DFT results

formula, symmetry, case, method, remark, result
tetragonal TaAs, #109, -, optB88-vdW, -, formation energy -0.5 eV/atom
orthorhombic FeCoPt2, #65, [001]–[010] shear strain: +4.5%, GGA-PBEsol, -, net magnetic moment 1.4 μB/atom
HgZnAl6, P4/mmm, -1.2% biaxial strain in the (110) plane, PET-OMat-S (machine-learned potential), -, volume 17 Å³/atom
tetragonal Ag2NiSn, #129, (001) plane strained biaxially by -3%, GGA-PBEsol, -, theoretical band gap 0.0 eV
orthorhombic Ru3NiCuAl3, #38, (001) plane strained biaxially by -0.5%, RPBE, -, theoretical band gap 0.0 eV
hexagonal Fe2AsCl, #187, -, r2SCAN+rVV10, -, density of states within about 0.2 eV of the Fermi level 1.187 states/eV per atom; mean Fermi velocity 1.836 10⁵ m/s; spin polarisation near the Fermi level -51.86 %; largest spin moment on one atom 2.751 μB
trigonal Ge2VAsS5, #156, -, rVV10, -, density 3.968 g/cm³; mean distance to the nearest neighbour 2.557 Å; lattice constant a 3.726 Å; lattice constant c 15.02 Å; mean distance from the As site to its 6 nearest neighbours 2.675 Å
Pb2ZrNbO6, R3m, -, GGA-PBEsol, -, density of states within about 0.2 eV of the Fermi level 0.374 states/eV per atom; energy relative to the P4/mmm structure -11.51 meV/atom
tetragonal ordered Ta0.5Nb0.5Ru, #123, (001) plane strained biaxially by -1.6%, optB88-vdW, -, volume 16 Å³/atom
GeSi2N4, Pm, "-2.25% biaxial strain in the (010) plane, other dimensions held", GFN1-xTB (tight binding), doubtful, mean electron effective mass 0.83 m_e
tetragonal TiTaO4, #113, -, GGA-PBEsol, -, density of states within about 0.4 eV of the Fermi level 0.524 states/eV per atom; spin polarisation near the Fermi level 38.58 %; largest spin moment on one atom 0.486 μB
hexagonal Rb6MnO4, #186, -, PET-OMat-S (machine-learned potential), not the ground state, lowest optical phonon at the zone centre (negative if imaginary) 31.80 cm⁻¹
W2MoReSe8, P3m1, +1% uniaxial strain along [1-100], PBE+D3(BJ), -, volume 20 Å³/atom
monoclinic ordered In0.5Ga0.5AlO3, #8, -, HSE06@PBE, -, theoretical band gap 3.9 eV
monoclinic Cd2ZnSSe2, #8, (100) plane strained biaxially by +2%, GGA-PBEsol, -, "energy relative to the unstrained cell 4.481 meV/atom; mean in-plane stress, positive in tension 1.488 GPa"
monoclinic Sn3Si2GeO12, #3, 2.5 GPa, HSE06@PBE, -, theoretical smallest direct gap 3.707 eV